1. GeS4Sb2 (R3m, #160), uniaxial strain ∥ [0001]: +1%, transverse dimensions constant: LAK directionally averaged hole effective mass (harmonic mean) 0.729 m_e
2. Ge2SeSO6 (Pm): GGA-PBE directionally averaged hole effective mass (harmonic mean) 1.994 m_e
3. Cs2NaYCl6 (Fm-3m), at 0.5 GPa: DFT-LDA (remark: doubtful) directionally averaged hole effective mass (harmonic mean) 1.466 m_e
4. InN2OTa (C2/m, #12): GGA-PBEsol directionally averaged hole effective mass (harmonic mean) 0.382 m_e